Simulation summary

crystal; space group; system; theory; electronic permittivity, as AMSET was given it
ordered Cd0.8Zn0.2Te; I-4; temperature: 900, bands: hse06, carriers: electrons, doping: 19; perturbation theory (r2SCAN); 7.6
ordered AlSb0.5As0.5; I-42d; -; perturbation theory (r2SCAN); 9.4
BaCaSn; Pnma; temperature: 300, bands: hse06, carriers: electrons, doping: 19; perturbation theory (r2SCAN); 14.2
Al2Te2Se; Cc; temperature: 600, bands: hse06, carriers: electrons, doping: 19; perturbation theory (r2SCAN); 6.4
CsTe4Se2; P1; -; perturbation theory (r2SCAN); 10.3
ZrSnSe4; Imm2; -; perturbation theory (r2SCAN); 8.8
LiCuIn2Te4; I-4; -; perturbation theory (r2SCAN); 8.7
calcium nitride; R-3c; -; perturbation theory (r2SCAN); 6.0
SrBiO2I; Cmcm; -; perturbation theory (r2SCAN); 4.6
Na2SiS3; Cmc21; -; perturbation theory (r2SCAN); 3.5
CuGePS; Pca21; temperature: 600, bands: hse06, carriers: electrons, doping: 19; perturbation theory (r2SCAN); 11.7
Tl2Cu2ZrTe4; C222; -; perturbation theory (r2SCAN); 10.6